DFT results

MACE-MPA-0 (machine-learned potential) gives Ta₃Rh₅ (space group Cmmm) (-0.8% biaxial strain parallel to (001)) a lowest ω_opt(Γ) (< 0 if imaginary) of 78.83 cm^-1.
PBE0 predicts that B₃P₂Sb (space group P3m1) has a computed lowest direct bandgap of 3.047 eV.
r²SCAN predicts that CaC2-type BaO₂ (-1% uniaxial strain parallel to [100]) has a strain energy per atom of 0.609 meV atom⁻¹ and a stress along the uniaxial loading direction (positive for tension) of -0.993 GPa.
PBEsol gives Pb3STeSe (space group Cmcm) a V/N of 29.3 Å3/atom.
PBEsol gives PbSe₂ (space group I4/mcm) (remark: without LO-TO splitting) a highest phonon wavenumber at q = 0 (without LO–TO splitting) of 259 cm^-1.
RS-DDH+SOC gives MgLiCuSnS₄ (space group I4̄) a computed lowest direct bandgap of 2.505 eV.
PBEsol predicts that SrPdO₃ (space group C2/m) (+2% biaxial strain parallel to (010)) has a low-frequency dielectric constant of 19.5.
PET-OMat-S (machine-learned potential) predicts that Pd₂AgGa₂ (space group P3̄m1) has a Hill shear modulus of 11.67 GPa, an isotropic Young's modulus in the Voigt–Reuss–Hill (VRH) scheme of 33.75 GPa, a second-order elastic constant C11 of 127.3 GPa, a second-order elastic constant C12 of 94.14 GPa, a second-order elastic constant C13 of 75.26 GPa and a second-order elastic constant C33 of 190.9 GPa.